bare amorphous HfO2, reaction Ru(dmbd)(CO)3 → Ru(dmbd)(CO)2* + CO (Ru(dmbd)(CO)3 = tricarbonyl(2,3-dimethylbutadiene)ruthenium), 1.19 nm² cell
functional: rev-vdW-DF2//r2SCAN+rVV10
remark: not checked against measurements; one patch of a glass that a learned potential made
ΔE, separated reactants → adsorbed products: 0.03 eV
energy of the separated products relative to the separated reactants: 0.06 eV